With transition-state theory on r2SCAN+rVV10, we obtain for the reaction O-H* + MoCp2H2 → O-MoH(C5H5)2* + H2 (MoCp2H2 = bis(cyclopentadienyl)dihydridomolybdenum) at a full inhibitor layer of bis(dimethylamino)dimethylsilane (bound by SiMe2(NMe2)2 + H* → SiC4H12N* + C2H7N; 2.1 per nm²) on amorphous SiO2 with 4.1 OH per nm² (1.45 nm² cell, gas at 10 Pa) (remark: not checked against measurements; one patch of a glass that a learned potential made; the separated products may be too high; the slab has a lower form; with estimated vibrations) an Arrhenius activation energy for desorption of the gaseous product at 250 °C of 0.09 eV, a log10 of the prefactor of desorption of the gaseous product in s⁻¹ at 250 °C of 12.3 and a log10 of the desorption rate constant of the gaseous product in s⁻¹ at 250 °C of 11.5.
With transition-state theory on optB88-vdW//r2SCAN+rVV10, we obtain for the reaction N-H* + Ru(EtCp)(dmpd) → N-Ru(EtCp)* + Hdmpd (Ru(EtCp)(dmpd) = (2,4-dimethylpentadienyl)(ethylcyclopentadienyl)ruthenium) at a full inhibitor layer of butanal (bound by butanal → C4H8O*; 0.9 per nm²) on a-Si3N4 with 4.3 NH2/nm² and 4.3 NH/nm² (lateral cell area 1.16 nm², under 10 Pa of gas) (remark: not checked against measurements; its edge-sharing tetrahedra may be unusually reactive; one patch of a glass that a learned potential made; the slab has a lower form; with estimated vibrations) an Arrhenius activation energy for desorption of the gaseous product at 250 °C of 1.00 eV and a log10 of the desorption rate constant of the gaseous product in s⁻¹ at 250 °C of 10.4.